With HSE06 ΔSCF on r2SCAN+rVV10 geometries, we obtain for a surface O atom (bonded to H and 2 Al; donating an H bond to O; 2.5 Å below the adsorbate-free surface's top heavy atom) beside intact adsorbed AlCl3 on amorphous Al2O3 with 7.2 OH groups/nm² (θ = 0.90 nm⁻²) (remark: its lab check passed, but had no case like this; one small patch, and a learned potential made the glass; the surface is metastable, as it has a lower form; a bond of the surface opens) an O 1s core ionization energy (relative to the vacuum level of the surface with no adsorbate, calibrated using one experimental peak) of 538.01 eV and a ΔBE(O 1s) vs. the substrate peak of 2.02 eV. Calculations on a surface O atom (bonded to 3 Hf, and to Mo of the adsorbate; 1.2 Å below the adsorbate-free surface's top heavy atom) beside the adsorbed product of the step O-MoF5* + H2O → O-MoF4(OH)* + HF (earlier: MoF6 binds at O-H and loses F as HF) on surface-hydroxylated m-HfO2(-111) (2.3 OH_t and 2.3 OH_br per nm²) (θ = 0.76 nm⁻²) with HSE06 ΔSCF on r2SCAN+rVV10 geometries (remark: its lab check passed, but had no case like this; the product may have lower forms) yield an O 1s core ionization energy (relative to the vacuum level of the surface with no adsorbate, calibrated using one experimental peak) of 536.09 eV and a ΔBE(O 1s) vs. the substrate peak of 0.89 eV. With r2SCAN ΔSCF on r2SCAN+rVV10 geometries, we obtain for a surface O atom (bonded to H and Si; donating an H bond to O; 2.5 Å below the adsorbate-free surface's top heavy atom) beside reacted acetic acid (split into C2H3O2 (on Si) and H (on O)) on amorphous SiO2 after drying, with 1.4 free OH/nm² and exposed, strained Si centers (θ = 0.69 nm⁻²) (remark: its lab check passed, but had no case like this; one small patch, and a learned potential made the glass; the surface is metastable, as it has a lower form; other products may be lower) an O 1s core ionization energy (relative to the vacuum level of the surface with no adsorbate, calibrated using one experimental peak) of 537.84 eV, a ΔBE(O 1s) vs. the substrate peak of -0.32 eV, an initial-state term of ΔE_B(O 1s) relative to the substrate line of -0.47 eV and an O 1s final-state shift vs. the substrate line of 0.15 eV.